cubic Ba<sub>2</sub>FeNbO<sub>6</sub> (barium iron niobate) in No. 225 was studied in DFT (PBEsol) (remark: not the ground state), where its volume equals 13.2 Å³/atom. Ru<sub>In</sub> in chalcopyrite copper indium sulfide (site fraction 1/8) was studied in DFT (r2SCAN), where its net spin moment of the cell equals 1 μB and its largest spin moment on one atom equals 0.738 μB. Within hybrid DFT (HSE06), orthorhombic AuCu<sub>5</sub> in No. 65 is found to have a density of states within about 0.2 eV of the Fermi level of 0.240 states/eV per atom. Within PBEsol+D3(BJ), orthorhombic Cs<sub>2</sub>TlSb (100) in No. 44 (9.2 Å slab) (remark: doubtful: it includes the strain energy of another functional's geometry) is found to have a surface energy of 0.36 J/m2. Within DFT (PBEsol), orthorhombic MgHfPd<sub>2</sub> in No. 65 is found to have a bulk modulus of 103 GPa. orthorhombic CdHg<sub>3</sub>As<sub>8</sub> in No. 21 was studied in PET-OMat-S (machine-learned potential), where its highest zone-centre vibration of the computed cell equals 239.9 cm⁻¹ and its energy of mixing from CdAs2 and HgAs2 in the I4122 structure equals 2.300 meV/atom. monoclinic CdSnGe<sub>2</sub>O<sub>6</sub> (001) in No. 15 (10.5 Å slab) was studied in HSE12s, where its theoretical smallest direct gap equals 2.755 eV. Within rVV10, a nanosheet of monoclinic HfZr<sub>2</sub>TiS<sub>8</sub> in No. 6 (1 ML) is found to have a cleavage energy of 0.38 J/m2.